First-principles data

r2SCAN predicts that Sr3Ca3GeO8 (#12) (+1.5% biaxial strain in the (001) plane) has a lowest optical phonon at the zone centre (negative if imaginary) of 71.76 cm⁻¹, a mean electronic relative permittivity of 3.404 and a long-wavelength refractive index (mean over directions) of 1.845.

PBEsol predicts that Ta3VW4 (#123) has a lowest optical phonon at the zone centre (negative if imaginary) of 49.30 cm⁻¹, a resistivity from phonons at 300 K (in the basal plane) of 6.370 μΩ cm, a resistivity from phonons at 300 K (along c) of 8.045 μΩ cm, an electron-phonon coupling constant λ of 0.442 and an electrons' mean free path at 300 K of 11.23 nm.

r2SCAN gives MgSc2Ga (#123) a lowest optical phonon at the zone centre (negative if imaginary) of 127.5 cm⁻¹.

PBEsol predicts that WS (#109) has a lowest optical phonon at the zone centre (negative if imaginary) of 44.89 cm⁻¹.

r2SCAN gives Y2AlSi2 (#71) (-0.5% biaxial strain in the (001) plane) a lowest optical phonon at the zone centre (negative if imaginary) of 146.4 cm⁻¹.

PET-OMAD-S (machine-learned potential) gives WCu5 (#189) a lowest optical phonon at the zone centre (negative if imaginary) of 104.3 cm⁻¹.

PET-MAD-S 1.6 (machine-learned potential) predicts that BaMgCu2P2 (P-3m1) has a lowest optical phonon at the zone centre (negative if imaginary) of 86.74 cm⁻¹.

PBEsol gives Sr3PdAs4 (Immm) (+2.4% biaxial strain in the (001) plane) a lowest optical phonon at the zone centre (negative if imaginary) of 49.40 cm⁻¹.

PET-OMAD-S (machine-learned potential) gives CuAu2In (#123) a lowest optical phonon at the zone centre (negative if imaginary) of 37.91 cm⁻¹.

LDA predicts that NaSe2F2 (#12) has a lowest optical phonon at the zone centre (negative if imaginary) of 50.46 cm⁻¹.

PET-OMAD-S (machine-learned potential) gives Ir2TiAl4 (#166) (on the lattice of Ir2CuAl4) a lowest optical phonon at the zone centre (negative if imaginary) of 91.13 cm⁻¹.

HSE06 predicts that MgLa2Y (#99) has a lowest optical phonon at the zone centre (negative if imaginary) of 64.44 cm⁻¹.

PET-MAD-S 1.6 (machine-learned potential) predicts that K2Na4BiAs (#25) has a lowest optical phonon at the zone centre (negative if imaginary) of 48.34 cm⁻¹.

LDA gives Ag2ZnGeTe4 (#121) a lowest optical phonon at the zone centre (negative if imaginary) of 34.83 cm⁻¹.

SG4 predicts that CaAuH3 (#160) has a lowest optical phonon at the zone centre (negative if imaginary) of -171.2 cm⁻¹.

r2SCAN+D3(BJ) predicts that TiSnTaS6 (#156) has a lowest optical phonon at the zone centre (negative if imaginary) of 23.04 cm⁻¹.